CdCu16Sr7O24 (space group P2/m)
functional: r2SCAN+U
maximum on-site magnetic moment: 0.59 μ_B
magnetization: 0.00 T